DFT results

We ran DFT-r2SCAN on Ta2N in P-3m1 (remark: not checked against measurements) and found that its ballistic-limit conductance per cross-sectional area, current crossing the (0001) plane is 0.921 ×10¹⁵ S/m², its ballistic-limit conductance per cross-sectional area, current crossing the (10-10) plane is 0.706 ×10¹⁵ S/m², its ballistic-limit conductance per cross-sectional area, current crossing the (11-20) plane is 0.708 ×10¹⁵ S/m², its ballistic-limit conductance per cross-sectional area, current crossing the (10-11) plane is 0.760 ×10¹⁵ S/m² and its ballistic conductance per area, mean over all planes is 0.775 ×10¹⁵ S/m².